Simulation summary

Crystal & Symmetry & Case & Functional & Remark & Result \\
\hline
wurtzite BeO & P6$_3$mc & Er$_\text{Be}$ center & HSE & - & nearest-neighbor Er-O distance (charge state -2) 2.09 Å; erbium displacement from the lattice site in the -2 charge state 0.45 Å; nearest-neighbor Er-O distance (charge state -3) 2.09 Å; erbium displacement from the lattice site in the -3 charge state 0.43 Å; nearest-neighbor Er-O distance (charge state -5) 2.09 Å; erbium displacement from the lattice site in the -5 charge state 0.34 Å \\
tetragonal BaTiO3 & P4mm & Er on Ba's site & DD-RSH-CAM & the perfect host is probably unstable at 0 K & nearest-neighbor Er-O distance (charge state +1) 2.27 Å; erbium displacement from the lattice site in the +1 charge state 0.56 Å; nearest-neighbor Er-O distance (charge state 0) 2.25 Å; erbium displacement from the lattice site in the 0 charge state 0.57 Å \\